DFT results

Mg5Pt6Al intermetallic (space group Immm), (001) slab, film 18.7 angstroms in thickness by SevenNet-0 (machine-learned potential) => surface energy σ 1.19 J/m2
Mn2Pt5Zn intermetallic (space group Pbam), (100) slab, film 13.6 angstroms in thickness by r2SCAN => surface energy σ 2.11 J/m2
Ba3Sr2In4 intermetallic (space group P-3m1), (10-11) slab, film 13.8 angstroms in thickness by WC (remark: doubtful: it includes the strain energy of another functional's geometry) => surface energy σ 0.79 J/m2
FeCo2B (iron cobalt boride) (space group Pnma), (010) slab, film 9.8 angstroms in thickness by MACE-MPA-0 (machine-learned potential) => surface energy σ 2.88 J/m2
CaBi intermetallic (space group P4/mmm), (110) slab, film 13.1 angstroms in thickness by BEEF-vdW => surface energy σ 0.46 J/m2
HfNiSi3 (hafnium nickel silicide) (space group Cmmm), (100) slab, film 7.7 angstroms in thickness by HSE06 (remark: doubtful: it includes the strain energy of another functional's geometry) => surface energy σ 1.50 J/m2
ZrAgAl intermetallic (space group I4mm), (100) slab, film 10.6 angstroms in thickness by PET-OMAD-S (machine-learned potential) => surface energy σ 1.81 J/m2
YSc2InN4 (yttrium scandium indium nitride) (space group Imma), (110) slab, film 4.6 angstroms in thickness by r2SCAN => surface energy σ 1.08 J/m2
half-Heusler TaCoSn (space group F-43m), (110) surface, 6.2 Å film by r2SCAN => surface energy σ 2.42 J/m2
Hf2Ni2Sn (space group P42/mnm), (100) surface, 10.5 Å film by PBEsol => surface energy σ 2.12 J/m2
ordered Ta0.5Nb0.5C (space group P4/nmm), (100) slab, film 7.9 angstroms in thickness by r2SCAN+SOC (remark: doubtful: it includes the strain energy of another functional's geometry) => surface energy σ 3.36 J/m2
Sc5Ir4Ga intermetallic (space group P4/mmm), (110) slab, film 6.8 angstroms in thickness by LDA (remark: doubtful: it includes the strain energy of another functional's geometry) => surface energy σ 2.10 J/m2